Calculated properties

## SiMe4 adsorbed on GaN(0001), with NH2 on three in four of the top Ga atoms and NH3 on the rest, coverage 0.95 per nm², intact
r2SCAN+rVV10 results
remark: the slab has an unscreened polarization field
minimum nonbonded H(ads)···N(surf) distance: 2.64 Å